DFT results

LaRbAsCl (R3m, rhombohedral), under biaxial strain of +0.5% in the (0001) plane
functional: DFT (PBEsol)
lattice parameter a: 4.454 Å
unit cell dimension c: 23.02 Å
ρ: 4.216 g/cm3
average distance from each atom to its closest neighbor: 3.089 Å
minimum first-shell distance around As: 2.895 Å
maximum first-shell As–neighbour separation r_max: 2.895 Å

InAlAs2 (P4/mmm)
functional: DFT-LDA
bulk modulus B0: 81 GPa

IrO2, sheet, +2% biaxial strain in its plane
functional: DFT-LDA
remark: without LO-TO splitting
highest optical phonon frequency at Γ: 564 cm-1

AlV3O6 (R3)
functional: DFT (PBE)
formation energy from the elements: -2.42 eV atom⁻¹

AuInO (Cmme, orthorhombic)
functional: DFT-LDA
density of electronic states g(E) within roughly 0.4 eV on either side of the Fermi level: 0.134 states/eV per atom

AlScO3 (R3c, rhombohedral), fixed GaAlO3 cell
functional: DFT (PBE)
calculated band gap Eg: 5.04 eV

Ga2NAs (R3m, rhombohedral)
functional: PBE+D2
remark: doubtful: it includes the strain energy of another functional's geometry
formation energy from the elements: -0.14 eV atom⁻¹

NbZrCSi (R3m, rhombohedral)
functional: revTPSS
density of electronic states g(E) within roughly 0.2 eV on either side of the Fermi level: 0.729 states/eV per atom
Fermi-surface average of vF: 3.171 10⁵ m/s

MoTiS4 (P-6m2, hexagonal)
functional: DFT-LDA
volume per atom: 17.2 Å3/atom

MoSeTe (Pm, monoclinic), under biaxial strain of +1.6% in the (001) plane
functional: PBE+D2
hole effective mass (harmonic mean over directions): 1.218 m_0

Pb3CdCs4Br12 (Im-3m, cubic)
functional: r2SCAN meta-GGA
remark: doubtful
hole effective mass (harmonic mean over directions): 0.307 m_0

InAuSeTe (P3m1, trigonal), at p = 2 GPa
functional: PBEsol+D3(BJ)
volume per atom: 27.8 Å3/atom

TiV2NaF11 (C2/m, monoclinic)
functional: PBE+U
lattice parameter a: 8.838 Å
lattice parameter b: 6.872 Å
unit cell dimension c: 7.269 Å
angle β between the conventional lattice vectors a and c: 114.5 degrees

TaLuN2F2 (P-4m2, tetragonal)
functional: GW (G0W0@PBE)
remark: doubtful
calculated Eg (direct): 3.736 eV

YLa5O9 (R3, rhombohedral)
functional: rSCAN
remark: doubtful: it includes the strain energy of another functional's geometry
formation energy from the elements: -3.77 eV atom⁻¹

Cd2SSe (P3m1, trigonal)
functional: DFT (PBE)
volume per atom: 27.9 Å3/atom